We ran PBEsol on the band of the bend of CH bonded to two C (mixed with the C-C stretch of CH bonded to two C; the highest in wavenumber of 9 such; one mode per cell) at the reacting site after the step O-H* + SiPh(OMe)3 → O-SiPh(OMe)2* + MeOH on hydroxylated α-Al2O3(0001) with a bridging OH density of 15.3 nm⁻² (cell area 1.4 nm²) (remark: not checked against measurements; the product may have lower forms) and found that its IR intensity per cell from the dynamic dipole normal to the surface is 0.4 km/mol.